Within r2SCAN, the (11-20) Cu4NaS4 surface [P-3m1, No. 164] (slab thickness = 7.5 Å) is found to have a surface formation energy of 0.51 J/m2.

Y5Bi4S [I4/m] was studied in r2SCAN, where its lattice parameter a equals 9.746 Å, its lattice constant c equals 6.217 Å, its mass per unit volume equals 7.381 g/cm³, its mean nearest-neighbor separation equals 3.006 Å and its smallest interatomic separation equals 2.928 Å.

Within MACE-MPA-0 (machine-learned potential), Ag3TeSe4 [Pmn21] is found to have a heat of formation of -0.02 eV/atom.

Neutral V_Si in Ta3Si2 [P4/mbm, No. 127] (30-atom supercell) was studied in PBEsol, where its average DOS within approximately ±0.4 eV of the Fermi level equals 0.459 states/eV per atom.